{"formula": "polar Pca2₁ Hf₀.₅Zr₀.₅O₂ with cation-site fractions of 3.12% Ca and 3.12% W", "case": "stress-free, one quasi-random Hf15Zr15CaWO64 cell, single domain, axis 1 the long one and 3 along the polarization as counted from fluorite", "xc": "r2SCAN+rVV10", "remark": "not checked against measurements", "piezoelectric stress coefficient e33 [C m⁻²]": -1.60, "piezoelectric stress coefficient e31 [C m⁻²]": -2.00, "piezoelectric stress coefficient e32 [C m⁻²]": -1.71, "piezoelectric stress coefficient e15 [C m⁻²]": -0.29, "piezoelectric stress coefficient e24 [C m⁻²]": 0.67}
{"formula": "3C-SiC", "case": "Al_Si–B_Si pair, in its lowest form at each charge", "xc": "DD-r2SCAN", "remark": "the pair may not be bound; not checked against measurements", "Ω_rel for q = -2 with EF at the valence-band maximum [Å3]": -1.9, "relaxation volume of the defect with charge -2, electron chemical potential at the CBM [Å3]": -1.3, "biaxial strain coefficient of the defect formation energy ((001) plane, tensile positive), lowest value over all orientations, charge state -2, Fermi energy at the valence-band edge [meV/%]": 30, "(dE_f/dε_∥)_max over orientations, (001) biaxial strain, tension positive, q = -2, EF = E_VBM [meV/%]": 40, "rate of change of the formation energy with uniaxial-stress tensile strain along [110], q = -2, Fermi energy at the valence band edge, lowest value over orientations [meV/%]": 15, "strain coefficient of the formation energy (tension positive) for uniaxial loading along [110] with free lateral relaxation, most positive over orientations, charge -2, Fermi level at EV [meV/%]": 24}
{"formula": "Ge", "case": "V_Ge–Oᵢ pair, net spin 0 μB at charge 0 and 1 μB at charge -1", "xc": "DD-r2SCAN", "remark": "from an extrapolated curve; such barriers missed their lab check, and real ones can be far lower", "classical activation energy for electron capture at charge 0, from the CC diagram [eV]": 0.38, "classical thermal barrier for hole capture from the 1D configuration-coordinate model, starting charge state -1 [eV]": 0.09}
{"formula": "amorphous In-Ga-O with In:Ga = 2:1", "case": "O atom (neighbours Ga at 1.93 Å (which has 5 O), In at 2.16 Å (5 O), In at 2.20 Å (6 O), In at 2.25 Å (5 O); 2.39 Å from the defect) at an O vacancy holding one H (charge +1; as H on metal; the missing O was bonded to 2 In and 2 Ga; nearest metals Ga at 2.0 Å, In at 2.0 Å, In at 2.2 Å, Ga at 2.5 Å and Ga at 3.7 Å)", "xc": "r²SCAN", "remark": "such values missed their lab check; a learned potential made the glass", "¹⁷O quadrupolar coupling constant C_Q [MHz]": 3.38, "EFG asymmetry parameter η": 0.82}
{"formula": "nitrogen-containing SiO₂ on the ±(0001) surfaces of 4H-SiC", "case": "C dangling bond (backed by three Si) with added F (charge 0; 0.2 Å into the 4H-SiC from the interface at the C face (000-1) of 4H-SiC; nearest its centre are C at 0.7 Å, F at 0.7 Å and Si at 2.1 Å) in a stack", "xc": "PBEsol on HSE06 geometries", "remark": "atoms' shifts narrowly missed their lab check; one small model of the interface", "initial-state contribution to the defect-induced C 1s binding-energy shift of an atom 0.7 Å from the defect's center [eV]": 1.99, "initial-state contribution to the defect-induced Si 2p binding-energy shift of an atom 2.1 Å from the defect's center [eV]": 0.05, "initial-state contribution to the defect-induced Si 2p binding-energy shift of an atom 2.2 Å from the defect's center [eV]": 0.04, "initial-state contribution to the defect-induced Si 2p binding-energy shift of an atom 2.4 Å from the defect's center [eV]": 0.08, "initial-state contribution to the defect-induced O 1s binding-energy shift of an atom 2.7 Å from the defect's center [eV]": -0.22, "initial-state O 1s core-electron binding energy shift (ΔCEBE) induced by the defect on one atom lying 2.9 Å from its centre, the lower in value of 2 classes at that radius [eV]": -0.13}
{"formula": "amorphous Ga-Zn-O with Ga:Zn = 1:1", "case": "nearest metal to an H on metal at an O vacancy holding one H (charge -1; with two electrons trapped on metals)", "xc": "r²SCAN", "remark": "such values missed their lab check; a learned potential made the glass; some sites may ionize in a larger cell; some sites aren't minima in HSE06; some sites include a lasting rearrangement of the glass", "zinc-67 quadrupolar coupling magnitude C_Q averaged across 11 sites where the atom is zinc [MHz]": 26.5, "⁶⁷Zn NMR quadrupolar coupling magnitude abs(C_Q), lowest of 11 Zn sites [MHz]": 16.4, "maximum magnitude of the ⁶⁷Zn quadrupolar coupling constant C_Q over 11 sites where that atom is Zn [MHz]": 41.3, "1σ dispersion in the magnitude of C_Q (e²qQ/h) for ⁶⁷Zn over 11 zinc sites [MHz]": 7.1}
{"formula": "CH₃CH₂CH₂CH* dissociation to CH₃CH₂CH₂C* + H* on the CoSi₂(110) surface exposing both Co and Si", "xc": "r2SCAN+rVV10//rev-vdW-DF2", "remark": "the same calculation in rev-vdW-DF2 missed its lab check", "activation energy (Ea) relative to the adsorbed reactant state [eV]": 1.43}
{"formula": "hydroxylated α-Al₂O₃(0001) surface with 15.3 bridging OH groups per nm²", "case": "N atom (in a molecule with no bond to the surface; bonded to H, C and N; donating an H bond to O) of intact adsorbed 1,2,4-triazole, coverage 0.73 per nm²", "xc": "HSE06 ΔSCF on r2SCAN+rVV10 geometries", "BE(N 1s) relative to E_vac of the surface prior to adsorption (single-line experimental calibration) [eV]": 405.50}
{"formula": "bare bixbyite In₂O₃(111) surface", "case": "reaction InCl3(THF)2* + 3 H* (on O) → In vacancy holding 3 H + InCl3(THF)2(g) at a top In atom (originally bonded to 5 O), 1.78 nm² cell", "xc": "RPBE//r2SCAN+rVV10", "remark": "not checked against measurements; a state may be metastable", "energy required for desorption of the etch product [eV]": -0.01}
{"formula": "gaseous NiCl2(tmeda)", "case": "name: dichloro(tetramethylethylenediamine)nickel", "xc": "r2SCAN-D4//ωB97X-D3(BJ)", "remark": "not checked against measurements", "ionization energy without geometry relaxation [eV]": 7.91, "vertical EA [eV]": 0.55, "adiabatic electron affinity (anion optimises to a rearranged structure) [eV]": 0.85, "vertical detachment energy of the isomerized anion [eV]": 2.00}
{"formula": "quartz (SiO₂)", "sg": "P3₂21", "case": "Al_Si–Zr_Si pair, net spin 1 μB at charge 0 and 0 μB at charge -1", "xc": "DD-r2SCAN", "remark": "the pair isn't bound at some charges", "acceptor ionization energy (0/-1) [eV]": 3.38, "E_CBM - E(0/-1) [eV]": 7.20}
{"formula": "diffusive transport of silicon along the Ir(111)/TiN(111) coincidence interface (TiN terminated by Ti)", "case": "matched at 16:13 surface cells, rotated by 13.9°, TiN strained by 0.8% and 0.8%", "xc": "r²SCAN", "remark": "this method missed its lab check; an idealized interface; metastable, as the host can rebuild around the defect", "Em of the Si–vacancy complex on Ir sites, ∥ [1̄01] [eV]": 1.98, "Em of the Si–vacancy complex on Ir sites, ∥ [12̄1] [eV]": 1.98}
{"formula": "reaction CH₃CHCH* → CH₃CCH* + H* on Al-terminated D023-ZrAl₃(110)", "xc": "harmonic transition-state theory on r2SCAN+rVV10//rev-vdW-DF2", "remark": "the same calculation in rev-vdW-DF2 missed its lab check on barriers", "log10 of the rate constant of the forward reaction in s⁻¹ at 200 °C": 4.1, "log10 of the rate constant of the forward reaction in s⁻¹ at 300 °C": 5.6, "log10 of the rate constant of the forward reaction in s⁻¹ at 400 °C": 6.7, "log10 of the reverse rate constant in s⁻¹ at 300 °C, per site at unit coverages": 3.5}
{"formula": "dissociation C₄H₆O₅ ⇌ C₄H₅O₅⁻ + H⁺ in water", "case": "ligand, in any protonation state: L-malate", "xc": "DLPNO-CCSD(T)/CBS//B3LYP-D4 plus ωB97M-V/SMD solvation with no outer waters and a literature proton hydration energy", "remark": "the same calculation in ωB97M-V/SMD missed its lab check; the method's mean absolute error on like measurements is 3.2 log units", "acid dissociation constant (pKa) at 25 °C": 5.5}
{"formula": "Al(CH₃)₃* → Al(CH₃)₂* + CH₃* on Cl-precovered (8.6 nm⁻²) Al/Sc-terminated Al₃Sc(111)", "case": "1.16 nm² cell", "xc": "harmonic transition-state theory on optB88-vdW//rev-vdW-DF2", "remark": "the same calculation in rev-vdW-DF2 missed its lab check on clean surfaces' barriers; the layer rearranges into a higher form than its reference, and a lower one may exist", "log10 of the reverse rate constant in s⁻¹ at 300 °C, per site at unit coverages": -2.2}
{"formula": "amorphous In-Zn-O with In:Zn = 1:5", "case": "Zn atom (bonded to 6 O; to 5 O without the defect; 2.76 Å from the defect) at interstitial H (charge -1; as a hydroxyl; nearest metals Zn at 2.4 Å, Zn at 2.5 Å, Zn at 2.7 Å, Zn at 2.8 Å and Zn at 2.8 Å)", "xc": "r²SCAN", "remark": "not checked against measurements; a learned potential made the glass; it may ionize in a larger cell; metals trap two of the electrons, and in HSE06 such forms are almost never as stable as charge +1; without the cell's charged background, about 0.2 eV higher per unit of positive charge; with the core hole its sign may differ", "initial-state Zn 1s core-level shift (CLS) from the mean Zn binding energy in the defect-free film [eV]": -0.23, "Zn 1s BE shift (initial state only, same atom, defective minus pristine) [eV]": -0.13}
{"formula": "Ru substituting for Mo at the coincidence interface of tetragonal MoSi2(110) with Ti-terminated TiN(111)", "case": "one solute atom per 0.71 nm², matched at 4:9 surface cells, rotated by 0.1°, TiN strained by 0.9% and 0.6%", "xc": "r²SCAN", "remark": "this method missed its lab check; an idealized interface, with no sites tried inside the TiN; the conductor would break within itself first", "effect of solute on work of separation, per solute atom, Rice-Wang (positive = cohesion-enhancing, negative = embrittling), TiN-side fracture surface carrying the solute [eV]": 2.22, "change in interfacial work of separation ΔW_sep per area, solute on the TiN side after fracture [J/m2]": 0.50}
{"formula": "GaAs", "case": "Cᵢ, neutral, 2 unpaired electrons", "xc": "HSE", "remark": "its small supercell probably lowers the symmetry; from a small supercell, whose images affect the defect strongly; rough, as an atom is too loosely held to be harmonic", "on-site IFC of C (softest axis) [eV/Å²]": 2.8, "on-site force constant of C along the intermediate principal axis [eV/Å²]": 21.6, "on-site force constant of C along the stiffest direction [eV/Å²]": 24.5}
{"formula": "Si(100)-(2×1) with two H atoms per dimer, one at each end", "case": "N atom (in C5H12CuNO; bonded to 3 C and Cu) of the adsorbed product of the step Si-H* + Cu(dmap)2 → Si-Cu(dmap)* + Hdmap (dmap = 1-dimethylamino-2-propoxo), coverage 0.85 per nm²", "xc": "PBEsol ΔSCF on r2SCAN+rVV10 geometries", "remark": "not checked against measurements; the product may have lower forms", "N 1s chemical shift referenced to the nitrogen atom bonded to 3 H in the free NH₃ molecule [eV]": -0.70}
{"formula": "polar Pca2₁ ZrO₂ with cation-site fractions of 6.25% Ca and 6.25% Mo", "case": "stress-free, one quasi-random Zr28Ca2Mo2O64 cell, uniform polarization reversal with the polar and spacer layers swapping roles", "xc": "HSE06 on r2SCAN+rVV10 geometries", "remark": "not checked against measurements", "activation barrier for ferroelectric switching [meV per formula unit]": 15.7}
{"formula": "hydroxylated MgO(111), with 13.1 bridging OH per nm²", "case": "reaction O-H* + SiH3(NiPr2) → O-SiH3* + HNiPr2 (first ligand exchange), 0.91 nm² cell", "xc": "r2SCAN+rVV10", "remark": "not checked against measurements", "ΔE_ads of the pre-reaction complex (negative when bound) [eV]": -0.55, "overall reaction energy ΔE (isolated reactants → isolated products) [eV]": -1.20, "reaction energy from isolated reactants to adsorbed products (before desorption) [eV]": -1.67, "desorption energy of the gaseous byproduct [eV]": 0.47}
{"formula": "monoclinic ZrO₂", "case": "Ge_Zr–Y_Zr pair, charge -1, atom: Ge with 6 O at 1.85 to 2.11 Å, part of the defect", "xc": "HSE06 ΔSCF on r2SCAN geometries", "remark": "such values missed their lab check", "Ge 2p XPS chemical shift vs. Ge on the Zr site (q = 0) [eV]": -0.24}
{"formula": "Be-doped GaAlAs₂ (P-4m2, 1.4×10²¹ cm⁻³, 12.5% of Al sites substituted)", "case": "ordered alloy, periodic array of neutral dopants, at the undoped r2SCAN lattice, no spin-orbit coupling", "xc": "LAK on r2SCAN geometries", "remark": "not checked against measurements", "Γ-valley energy relative to the conduction band minimum in the undoped host [eV]": 0.142, "dopant-induced change in the offset of the zone-center conduction valley from the band edge [eV]": 0.009, "separation above the conduction band edge of the valley at 0.94 of the way from Γ to M, undoped host [eV]": 0.247, "doped-minus-undoped energy of the conduction valley at 0.94 of the way from Γ to M relative to the conduction band edge [eV]": 0.030}
{"formula": "bare Si₀.₅Ge₀.₅(100) in the p(2×2) buckled-dimer reconstruction", "case": "I atom (bonded to Si, and to Si of the surface) of intact adsorbed SiH2I2, coverage 0.82 per nm²", "xc": "r2SCAN on r2SCAN+rVV10 geometries", "remark": "one random arrangement of the alloy; at best metastable, as a reacted form is lower", "net Bader charge of the iodine atom in the ground state [e]": -0.45, "I Bader charge (core-hole state, incl. hole charge) [e]": 0.05, "Bader electrons gained by the adsorbate upon core-hole creation (overestimates the charge transfer)": 0.33}